Q: What does r²SCAN+rVV10 give for an O atom (bonded to H and C; donating an H bond to N) of intact adsorbed HCOOH on clean β-Si$_3$N$_4$(0001) surface (coverage 0.67 per nm²) (remark: the surface is metastable, as it has a lower form; at best metastable, as a reacted form is lower)?
A: The O-H bond distance is 0.97 Å, the O-C bond distance is 1.37 Å, the length of the hydrogen bond donated to nitrogen, measured between H and the acceptor is 2.35 Å and the height h above the top non-H atom of the adsorbate-free slab is 1.4 Å.

Task: estimate the r²SCAN+rVV10 result for a surface O atom (bonded to H and 2 Ti; 0.8 Å below the adsorbate-free surface's top heavy atom) beside intact adsorbed BuPO3H2 on hydroxylated (001) surface of anatase TiO$_2$ with 4.7 terminal OH groups per nm² (coverage 0.78 per nm²) (remark: the real surface's full reconstruction is left out).
Answer: O-H bond distance 0.97 Å, d$_{min}$(O–Ti) 1.91 Å and longest O–Ti bond length 2.59 Å

Q: What does r²SCAN+rVV10 give for a surface O atom (bonded to H and 2 Hf; 0.6 Å below the adsorbate-free surface's top heavy atom) beside the adsorbed product of the step O-H* + Zr(NMe2)4 → O-Zr(NMe2)3* + HNMe2 on hydroxylated monoclinic HfO2(-111), with 2.3 terminal OH, 2.3 bridging OH and 2.3 H2O per nm² (coverage 0.76 per nm²) (remark: the product may have lower forms)?
A: The O-H bond distance is 0.96 Å, the d$_{min}$(O–Hf) is 2.18 Å and the longest O–Hf bond length is 2.39 Å.

Task: estimate the r²SCAN+rVV10 result for an O atom (in C3H8AlO2; bonded to H and Al) of the adsorbed product of the step O-AlMe(OiPr)* + H2O → O-Al(OH)(OiPr)* + CH4 (earlier: AlMe2(OiPr) monomer binds at O-H and loses Me as CH4) on a-Ta$_2$O$_5$ functionalized with OH at 4.7 groups/nm² (coverage 0.79 per nm²) (remark: one small patch, and a learned potential made the glass; the surface is metastable, as it has a lower form; the product may have lower forms).
Answer: O-H bond distance 0.96 Å, O-Al bond distance 1.72 Å and height h above the top non-H atom of the adsorbate-free slab -0.1 Å